DFT results

crystal & space group & system & theory & result \\
\hline
Sr2AgCd & P21/m & - & DFT (PBEsol) & density of states within about 0.2 eV of the Fermi energy 0.722 states/eV per atom \\
Ta3W2Mo3 & Pmmm & +2% biaxial strain in the (001) plane & rev-vdW-DF2 & density of states within about 0.2 eV of the Fermi energy 0.529 states/eV per atom; strain energy Es 18.70 meV atom⁻¹; half-trace of the in-plane stress tensor (compression negative) 9.098 GPa \\